Simulation summary

Compound  Case  Theory  Remark  Initial-state Ga 1s binding energy relative to the average for gallium in the defect-free film [eV]  Defect-induced initial-state shift in the Ga 1s binding energy of the same atom [eV]
amorphous InGaZnO4 of low density (5.53 g/cm³)  Ga atom (bonded to 4 O; 3.96 Å from the defect) at an O vacancy (charge +2; the missing O was bonded to 2 In, 1 Ga and 1 Zn; nearest metals Zn at 2.2 Å, In at 2.5 Å, In at 2.6 Å, Ga at 3.0 Å and Ga at 3.3 Å)  r²SCAN  not checked against measurements; a learned potential made the glass; includes a lasting rearrangement of the glass; without the cell's charged background, about 0.2 eV higher per unit of positive charge; with the core hole its sign may differ  0.24  0.03